amorphous InGaZnO₄ cooled from the melt at 270 K/ps, O atom (bonded to 1 In and 3 Zn; 2.71 Å from the defect) at an O vacancy holding one H (charge -1; as H on metal; the missing O was bonded to 1 In, 1 Ga and 2 Zn; nearest metals Zn at 1.8 Å, In at 2.0 Å, Ga at 2.2 Å, Zn at 2.3 Å and In at 3.4 Å) | LAK on r2SCAN geometries (remark: such values missed their lab check; a learned potential made the glass; it may ionize in a larger cell; metals trap two of the electrons, and in HSE06 such forms are almost never as stable as charge +1; includes a lasting rearrangement of the glass) | NQCC C_Q for ¹⁷O: 1.80 MHz
amorphous InGaZnO_x (In/Ga/Zn molar ratio 5/1/6), Zn atom (bonded to 4 O; 2.42 Å from the defect) at an O vacancy holding two H (charge 0; as two H on metals; the missing O was bonded to 3 In; nearest metals In at 2.0 Å, In at 2.4 Å, In at 2.5 Å, In at 2.6 Å and In at 3.1 Å) | DFT (r2SCAN) (remark: not checked against measurements; a learned potential made the glass; includes a lasting rearrangement of the glass; with the core hole its sign may differ) | initial-state ΔBE(Zn 1s) vs. the Zn mean in the defect-free film: 0.08 eV | Zn 1s binding energy shift without final-state effects, relative to the same atom in the absence of the defect: -0.09 eV
gas-phase dissociation GeH2Me2 → GeH2Me + CH3 | CCSD(T)//ωB97X-D3(BJ) (remark: not checked against measurements) | D_0: 3.38 eV
isolated neutral Y–La atom pair, lowest electronic state found, relative to the separated-atom limit | scalar-relativistic Hartree-Fock (remark: not checked against measurements) | interaction energy at a separation of 0.35 Å: 8432.3 eV | interaction energy at a separation of 0.4 Å: 5786.6 eV | interaction energy at a separation of 0.45 Å: 4155.4 eV | interaction energy at a separation of 0.5 Å: 3084.3 eV | interaction energy at a separation of 0.6 Å: 1776.5 eV | interaction energy at a separation of 0.7 Å: 1040.2 eV
(101) surface of α-cristobalite SiO₂ with a single-silanol density of 4.9 nm⁻², Sn atom (in Cl3H2HfO3Sn; bonded to 3 O, and to 2 O of the surface) of the adsorbed product of the step Sn-O-H* + HfCl4 → Sn-O-HfCl3* + HCl (earlier: SnCl4 binds at O-H and loses Cl as HCl, then H2O replaces the grafted group's Cl with OH, releasing HCl (three times)), coverage 0.61 × 10¹⁴ cm⁻² | r2SCAN ΔSCF on r2SCAN+rVV10 geometries (remark: not checked against measurements; the product may have lower forms) | Sn 3d5/2 BE shift from Sn with 4 bonded Cl neighbors in SnCl₄ vapor: -1.19 eV | initial-state term of ΔEB(Sn 3d5/2) relative to Sn attached to 4 Cl in SnCl₄ gas: -0.74 eV | final-state term of ΔBE(Sn 3d5/2) vs. gas-phase SnCl₄ (reference Sn bonded to 4 Cl): -0.45 eV
Σ13 (510)[001] symmetric tilt grain boundary in diamond-cubic C | hybrid DFT (HSE06) (remark: not checked against measurements; a lower structure may exist) | σGB (grain boundary energy): 4.209 J/m2
the reaction HI* → H* + I* on Mo(110) precovered with 10.7 O per nm², 1.12 nm² cell | RPBE//rev-vdW-DF2 (remark: the layer has a lower arrangement that the search missed; any barrier to entering the layer is left out; the saddle is mainly another motion than the bond's breaking) | energy of the activated complex relative to the reactant in the gas phase: 0.20 eV
gas-phase reaction Co(EtCp)2 → Co + [CH3][CH2][C]1[CH][CH][CH][CH]1[CH]1[CH][CH][CH][C]1[CH2][CH3] | ωB97M-V//PBE0-D3(BJ) (remark: not checked against measurements; a ground state's spin is unsure) | reaction enthalpy ΔrH at T = 298 K: 378.0 kJ/mol
Si–H bond cleavage in Si(OH)₂F-H by HF in aqueous solution, 3 extra explicit H2O, [etchant] = 1 M, associative pathway | r2SCAN-D4/SMD//B3LYP-D4 (remark: this method missed its lab check) | Gibbs energy of activation at 25 °C taken as the largest increase from the reactants or any preceding minimum: 50.1 kJ/mol | common logarithm of the transition-state theory (TST) rate per bond per second in 1 molar etchant at 25 °C: 4.0
AlAs in F-43m, Sc on Al's site at the antiphase boundary on (110), after sliding sideways from the ideal structure, charge 0 | PBEsol on r2SCAN geometries (remark: not checked against measurements; the reference site may not be converged) | segregation energy at the site closest to the fault plane (negative = bound): 0.682 eV | minimum segregation energy among sites near the fault, negative if attractive: -0.125 eV
clean p(2×2)-reconstructed Ge(100) surface with asymmetric dimers compared with amorphous SiO₂ bearing 4.1 OH groups per nm², initial uptake of SnCl4 with no inhibitor, partial pressure of the precursor: 10 Pa | transition-state theory on HSE06-D3(BJ)//r2SCAN+rVV10 (no better than guessing on published processes) (remark: r2SCAN+rVV10 missed its lab check on sticking probabilities; first steps on ideal surfaces, not a film's selectivity; one patch of a glass that a learned potential made; the slab has a lower form; this approach missed its lab check on selectivity; uptake on SiO2 may be too low; uptake on bare Ge may be too high) | number of orders of magnitude by which the uptake rate on bare Ge exceeds that on SiO₂ at 250 °C: 4.6 | number of orders of magnitude by which the uptake rate on bare Ge exceeds that on SiO₂ at 400 °C: 4.5 | number of orders of magnitude by which the uptake rate on bare Ge exceeds that on SiO₂ at 550 °C: 4.4
bare (0001) face of beta-Si₃N₄, Hf atom (in Cl3Hf; bonded to 3 Cl, and to 3 N of the surface) of the adsorbed product of the step HfCl4 → HfCl3* + Cl*, coverage 0.67 × 10¹⁴ cm⁻² | r2SCAN ΔSCF on r2SCAN+rVV10 geometries (remark: not checked against measurements; the surface is metastable, as it has a lower form; the product may have lower forms; less sure, as electrons probably drifted into a level that the hole pulls down; less sure for a transition metal in a compound) | Hf 4f7/2 BE shift from Hf with 4 bonded Cl neighbors in HfCl₄ vapor: -1.41 eV | final-state term of ΔBE(Hf 4f7/2) vs. gas-phase HfCl₄ (reference Hf bonded to 4 Cl): -1.64 eV
(2×1) Si(001) with H termination everywhere else, band of the Ge-H stretch of GeH bonded to Ge and two Si (one mode per cell) at the reacting site after the step H2O(g) → OH* + H* (at the two atoms of one dimer (bare Ge and bare Ge)), cell covering 2.4 square nanometres | rev-vdW-DF2 (remark: the product may have lower forms) | harmonic frequency: 1980 1/cm
gaseous CF3NF2, name: pentafluoromethylamine | CCSD(T)//ωB97X-D3(BJ) (remark: not checked against measurements) | adiabatic electron affinity (AEA) with a strongly stretched anion geometry: 1.56 eV | vertical detachment energy of the anion (strongly elongated geometry): 3.68 eV
BH₂Cl on the (0001) surface of ruthenium | detailed balance with unit sticking on r2SCAN+rVV10//rev-vdW-DF2 (remark: the same calculation in rev-vdW-DF2 missed its lab check on binding energies) | log10 of the rate constant for desorption in s⁻¹ at 200 °C: -14.7 | log10 of the rate constant for desorption in s⁻¹ at 300 °C: -9.2 | log10 of the rate constant for desorption in s⁻¹ at 400 °C: -5.3
Sn on Se's site in free-standing monolayer 1T-PtSe2 | hybrid DFT (HSE06) (remark: such values missed their lab check) | (+/0) donor level above the valence band: 0.28 eV | (+/0) donor level below the conduction band: 1.70 eV | (+1/0) transition level referenced to vacuum: -5.85 eV | (0/−) acceptor level above the valence band: 1.15 eV | (0/−) acceptor level below the conduction band: 0.83 eV | (0/-1) transition level referenced to vacuum: -4.99 eV